compound; case; functional; remark; result
Gd-substituted m-phase HfO2 (P21/c) with a Gd cation fraction of 6.25% and a compensating O-vacancy fraction of 1.56%; in-plane cell vectors of the polar phase's (001) plane scaled by 0% biaxial strain, own orientation of lowest energy, one special quasi-random Hf30Gd2O63 cell; DFT (LDA); not checked against measurements; "shortest edge of the pseudocubic cell 4.996 Å; middle edge of the pseudocubic cell 5.199 Å; longest edge of the pseudocubic cell 5.241 Å"
a free-standing (011) film of 8 cation layers cut from polar orthorhombic (Pca21) HfO2; polar axis c, 1×2 cell, with 1 × (OH⁻ added on the positive face and H⁺ added on the negative face) per 74 Å² cell; r2SCAN+rVV10; not checked against measurements; "effective coordination number in cation layer 7 (counted from the polarization's positive face) 6.6; effective coordination number in cation layer 8 (counted from the polarization's positive face) 5.3"
SiF3CH3* on tetragonal MoSi2(110) (Mo/Si termination); -; rev-vdW-DF2; -; "zero-point energy change on adsorption 0.01 eV; net Bader charge on the adsorbate -0.06 e; work function change on adsorption (one adsorbate per 1.25 nm²) -0.28 eV; highest harmonic wavenumber of the adsorbate 3034 cm-1"
gas-phase dissociation AlH2(hmds) → AlH2 + hmds; hmds: bis(trimethylsilyl)amido; B2GP-PLYP-D3(BJ)//ωB97X-D3(BJ); not checked against measurements; bond dissociation energy at 0 K 4.86 eV
low-density a-InGaZnO4 model with ρ = 4.75 g·cm⁻³; Zn atom (bonded to 4 O at 1.90 to 2.09 Å), defect-free, melt-quenched sample 2; r2SCAN with semicore states; "such values missed their lab check; a learned potential made the glass"; quadrupole coupling C_Q of ⁶⁷Zn 23.3 MHz
amorphous InGaO_x (In/Ga = 1/1); "In atom (with a share of the trapped electrons; neighbours O at 2.11 and 2.18 Å; nearest metal In at 2.83 Å; 1.76 Å from the defect) at an O vacancy holding one H (charge -1; as H on metal; the missing O was bonded to 2 In and 1 Ga; nearest metals In at 1.8 Å, In at 2.1 Å, Ga at 2.1 Å, In at 3.7 Å and Ga at 3.7 Å)"; LAK on r2SCAN geometries; "such values missed their lab check, which had only other elements; a learned potential made the glass; metals trap two of the electrons, and in HSE06 such forms are almost never as stable as charge +1"; "quadrupole coupling C_Q of ¹¹⁵In -508 MHz; field-gradient asymmetry η 0.84"
amorphous InZnO_x (In/Zn = 1/3); O atom (bonded to 1 In and 3 Zn at 1.95 to 2.05 Å), defect-free, melt-quenched sample 2; HSE06 on r2SCAN geometries; "such values missed their lab check; a learned potential made the glass"; quadrupole coupling C_Q of ¹⁷O -1.83 MHz
La-doped wurtzite Al0.67Sc0.33N with La on 16.7% of cation sites; single-domain (0001) epitaxial film, +2% biaxial strain, alloy modeled by one Al24Sc16La8N48 SQS; DFT (LDA); not checked against measurements; "piezoelectric constant e33 2.78 C/m²; piezoelectric constant e31 -0.66 C/m²; piezoelectric constant e15 -0.38 C/m²; piezoelectric constant e31,f of a clamped film -2.60 C/m²"